Calculated properties

alpha-quartz SiO₂ in P3₂21, no. 154, platinum in an interstitial position, charge +1, spin 1/2, about C2 symmetry, nucleus: O with 2 Si at 1.67 Å and 1 Pt at 2.05 Å, 2.05 Å from the atom with the most spin, mean of 2 alike
functional: PBEsol on HSE06 geometries
¹⁷O isotropic hyperfine coupling constant: -4.93 MHz
anisotropic ¹⁷O hyperfine coupling constant b (A∥ = a + 2b): -3.64 MHz
nuclear quadrupole coupling constant of ¹⁷O: 5.94 MHz
Voronoi atomic spin population ρ: 0.025 electrons